Calculated properties

C14H21NO in #4 | r2SCAN+rVV10 | abs(C_Q) for N: 5.59 MHz | max. NQR freq. (N): 4.20 MHz
LaCo3Ga2 in P6/mmm | r2SCAN | abs(C_Q) for Co: 49.1 MHz | max. NQR freq. (Co): 9.50 MHz | zz component of the Ga electric-field-gradient tensor in its principal axis system: -5.56 ×10²¹ V/m² | η of the EFG at Ga: 0.00 | abs(C_Q) for Ga: 23.0 MHz | max. NQR freq. (Ga): 11.5 MHz
intermetallic Hf3CoBi in #11 | r2SCAN | abs(C_Q) for Bi: 161 MHz | max. NQR freq. (Bi): 26.7 MHz
intermetallic Ta2V3Al in #166 | r2SCAN | abs(C_Q) for V: 4.80 MHz | max. NQR freq. (V): 1.03 MHz | zz component of the Al electric-field-gradient tensor in its principal axis system: -1.55 ×10²¹ V/m² | η of the EFG at Al: 0.00 | abs(C_Q) for Al: 5.49 MHz | max. NQR freq. (Al): 1.65 MHz
EuAmZrTiO6 in #216 | r2SCAN+U | abs(C_Q) for O: 0.652 MHz | max. NQR freq. (O): 0.187 MHz
Ca2(OH)2IBr in Cm | r2SCAN | abs(C_Q) for Br: 6.68 MHz | max. NQR freq. (Br): 3.72 MHz
titanium chromium bismuth antimonide Ti10CrBi4Sb in #97 | r2SCAN | abs(C_Q) for Bi: 316 MHz | max. NQR freq. (Bi): 50.4 MHz | zz component of the Sb electric-field-gradient tensor in its principal axis system: -3.46 ×10²¹ V/m² | η of the EFG at Sb: 0.00 | abs(C_Q) for Sb: 45.4 MHz | max. NQR freq. (Sb): 13.6 MHz
LaNi5Ge2 in Immm | r2SCAN | abs(C_Q) for Ge: 25.8 MHz | max. NQR freq. (Ge): 4.12 MHz
intermetallic Ca2La2Ru in #123 | r2SCAN | abs(C_Q) for Ru: 120 MHz | max. NQR freq. (Ru): 36.1 MHz
rubidium magnesium molybdenum chloride RbMgMoCl6 in #149 | r2SCAN+U+rVV10 | abs(C_Q) for Mg: 0.459 MHz | max. NQR freq. (Mg): 0.138 MHz | zz component of the Mo electric-field-gradient tensor in its principal axis system: 0.43 ×10²¹ V/m² | η of the EFG at Mo: 0.00 | abs(C_Q) for Mo: 0.230 MHz | max. NQR freq. (Mo): 0.069 MHz
intermetallic Mg2Ni3In2 in #166 | r2SCAN | abs(C_Q) for In: 189 MHz | max. NQR freq. (In): 31.5 MHz
intermetallic CaHfNi10 in #47 | r2SCAN | abs(C_Q) for Hf: 1987 MHz | max. NQR freq. (Hf): 425 MHz